Calculated properties

As2 Cr1 O2 Y2 Zn1 in P-4m2, No. 115
functional: r²SCAN+SOC
Cr orbital magnetic moment (spin quantization axis along c): 0.000 μ_B
orbital moment of Cr for a-axis magnetisation: -0.002 μ_B

Fe1 La1 O6 Po1 in P-31c, No. 163
functional: r²SCAN+SOC
magnetic anisotropy constant K: 0.10 MJ/m³
magnetocrystalline anisotropy energy: 0.081 meV per magnetic atom

titanium dibromide (TiBr2) in P-3m1, No. 164
functional: GGA-PBEsol
remark: it relaxed far from the starting structure; in its own antiferromagnetic order
net magnetization: 0.0 μ_B/atom

Au2 P1 Pd8 in Immm, No. 71, 197Au Mössbauer spectroscopy
functional: r²SCAN
quadrupole splitting (QS) at the Au site: 0.17 mm/s
Vzz at the Au nucleus: 1.44 ×10²¹ V/m²
quadrupole asymmetry parameter for gold: 0.76

Ca5NbN4F2 in Amm2
functional: HSE
computed E_gap: 1.0 eV

Sr8Au2Zn in C2/m
functional: r²SCAN
Vzz at the Au nucleus: 0.43 ×10²¹ V/m²
quadrupole asymmetry parameter for gold: 0.06
magnitude of CQ(Au): 5.68 MHz
maximum gold nuclear quadrupole resonance (NQR) frequency: 2.84 MHz
Vzz at the Zn nucleus: 3.69 ×10²¹ V/m²

As1 Ba1 Co2 P1 in I4mm, No. 107
functional: r²SCAN+SOC
magnetic anisotropy constant K: -0.25 MJ/m³
magnetocrystalline anisotropy energy: -0.073 meV per magnetic atom

K1 N7 P4 in Pnma, No. 62
functional: r²SCAN
polaron mass for holes: 8.4 m_0

Ba1 Ca2 La1 Ni1 in P4/mmm, No. 123
functional: r²SCAN
product of resistivity and electron mean free path along the least favourable axis: 42.5 ×10⁻¹⁶ Ω m²

Cu1 Ir2 Ni1 in P4mm, No. 99
functional: r²SCAN
Vzz at the Ni nucleus: 0.43 ×10²¹ V/m²
magnitude of CQ(Ni): 1.68 MHz
maximum nickel nuclear quadrupole resonance (NQR) frequency: 0.838 MHz

As1 Au1 La4 Se2 in P2/m, No. 10, 197Au Mössbauer spectroscopy
functional: r²SCAN+rVV10
quadrupole splitting (QS) at the Au site: -1.44 mm/s
Vzz at the Au nucleus: -11.9 ×10²¹ V/m²
quadrupole asymmetry parameter for gold: 0.94

LaMg4Ir in Pmma, 193Ir Mössbauer spectrum
functional: r²SCAN
quadrupole splitting (QS) at the Ir site: 3.59 mm/s
Vzz at the Ir nucleus: 22.5 ×10²¹ V/m²
quadrupole asymmetry parameter for iridium: 0.46

LaAuSb in P63/mmc, holes
functional: r²SCAN+SOC
remark: The undoped crystal's own electrons and holes change the coefficient by 10 μV/K or more up to 10²⁰ per cm³ at 300 K, up to 10²⁰ at 600 K and up to 10²⁰ at 900 K, and the second set's often at heavier doping and lower temperature too. Those values, of which some even have their sign reversed, hang on the overlap, and on giving electrons and holes the same relaxation time. r2SCAN can close a real gap
Seebeck coefficient S at room temperature and doping concentration 1e+18 cm⁻³: 36 μV/K
Seebeck coefficient S at room temperature and doping concentration 1e+19 cm⁻³: 40 μV/K
Seebeck coefficient S at room temperature and doping concentration 1e+20 cm⁻³: 32 μV/K

Ce1 Cu2 O2 S2 Y1 in P4mm, No. 99
functional: r²SCAN
cohesive energy Ec: 5.66 eV atom⁻¹
ρ: 5.95 g/cm^3

C3 In2 N6 in R-3c, No. 167, at 300 K
functional: r²SCAN
phonon frequency at which cumulative κ_lat reaches 50% of the total: 51 cm-1
phonon frequency at which cumulative κ_lat reaches 90% of the total: 160 cm-1

Al1 Ca1 Pt2 Ti1 in I-4m2, No. 119
functional: r²SCAN
Vzz at the Pt nucleus: 27.3 ×10²¹ V/m²
quadrupole asymmetry parameter for platinum: 0.99

Al11 Ir1 Y1 in C2/m, No. 12
functional: r²SCAN
Vzz at the Ir nucleus: 5.21 ×10²¹ V/m²
quadrupole asymmetry parameter for iridium: 0.24
magnitude of CQ(Ir): 103 MHz
maximum iridium nuclear quadrupole resonance (NQR) frequency: 51.9 MHz

Ir2 Ru1 Zr1 in P4/mmm, No. 123
functional: r²SCAN
magnitude of CQ(Ru): 5.20 MHz
maximum ruthenium nuclear quadrupole resonance (NQR) frequency: 1.56 MHz
Vzz at the Ir nucleus: 8.08 ×10²¹ V/m²
quadrupole asymmetry parameter for iridium: 0.97
magnitude of CQ(Ir): 160 MHz
maximum iridium nuclear quadrupole resonance (NQR) frequency: 91.4 MHz

potassium tetrachloroferrate(III) (KFeCl4) in Pnna, No. 52
functional: r²SCAN+SOC
Fe orbital magnetic moment (spin quantization axis along b): 0.028 μ_B
Fe orbital magnetic moment (spin quantization axis along c): 0.029 μ_B

C1 O8 Rb3 V1 in Cm, No. 8, at 300 K
functional: r²SCAN
heat-capacity-weighted phonon–phonon linewidth in per cent of frequency: 4.8

BaMnSe2 in P21/c
functional: r²SCAN+SOC
Mn orbital moment for magnetization along [1 0 0.94]: 0.017 μ_B
Mn orbital moment for magnetization along [−0.93 0 1]: 0.015 μ_B

Ag1 Au1 Ba1 Sb2 in I-4m2, No. 119, 197Au Mössbauer spectroscopy
functional: r²SCAN+rVV10
quadrupole splitting (QS) at the Au site: -0.46 mm/s
Vzz at the Au nucleus: -4.36 ×10²¹ V/m²
quadrupole asymmetry parameter for gold: 0.00

Y2IrAuGa4 in Amm2
functional: r²SCAN
magnitude of CQ(Au): 200 MHz
maximum gold nuclear quadrupole resonance (NQR) frequency: 102 MHz

Au2 La5 Pd2 in Cmce, No. 64, 197Au Mössbauer spectroscopy
functional: r²SCAN
quadrupole splitting (QS) at the Au site: -2.17 mm/s
Vzz at the Au nucleus: -19.1 ×10²¹ V/m²
quadrupole asymmetry parameter for gold: 0.66

pyrochlore lutetium stannate, interstitial Sn (Sn_{i}), in the growth that favours it most
functional: r²SCAN with HSE06 band edges
remark: further charges may be stable
formation energy ΔEf with the Fermi level at the center of the bandgap: 3.60 eV

Au1 Ba1 O2 in P63/mmc, No. 194, 197Au Mössbauer spectroscopy
functional: r²SCAN
quadrupole splitting (QS) at the Au site: -5.84 mm/s
Vzz at the Au nucleus: -55.1 ×10²¹ V/m²
quadrupole asymmetry parameter for gold: 0.00

zinc gallate spinel, interstitial Zn (Zn_{i}), in the growth that favours it most
functional: r²SCAN with HSE06 band edges
remark: further charges may be stable
formation energy ΔEf with the Fermi level at the center of the bandgap: 1.21 eV

C24H37AuCl4O10 in P-1, No. 2, 197Au Mössbauer spectroscopy
functional: r²SCAN+rVV10
quadrupole splitting (QS) at the Au site: 0.94 mm/s
Vzz at the Au nucleus: 8.28 ×10²¹ V/m²
quadrupole asymmetry parameter for gold: 0.65

Ca2AuGe in P21/m, 197Au Mössbauer spectrum
functional: r²SCAN
quadrupole splitting (QS) at the Au site: 4.61 mm/s
Vzz at the Au nucleus: 39.2 ×10²¹ V/m²
quadrupole asymmetry parameter for gold: 0.83

lutetium hafnate (Lu2Hf2O7) in C2/m, No. 12, p-type carriers
functional: HSE06+SOC
Seebeck coefficient S at T = 600 K and doping concentration 1e+18 cm⁻³: 753 μV/K
Seebeck coefficient S at T = 600 K and doping concentration 1e+19 cm⁻³: 555 μV/K
Seebeck coefficient S at T = 600 K and doping concentration 1e+20 cm⁻³: 359 μV/K
Seebeck coefficient S at T = 600 K and doping concentration 1e+21 cm⁻³: 182 μV/K

Au1 La2 Rh4 Sn3 in P-4m2, No. 115
functional: r²SCAN
magnitude of CQ(Au): 22.9 MHz
maximum gold nuclear quadrupole resonance (NQR) frequency: 11.4 MHz

Au1 Cu1 Hf1 in I4mm, No. 107, 197Au Mössbauer spectroscopy
functional: r²SCAN
quadrupole splitting (QS) at the Au site: -0.53 mm/s
Vzz at the Au nucleus: -4.95 ×10²¹ V/m²
quadrupole asymmetry parameter for gold: 0.00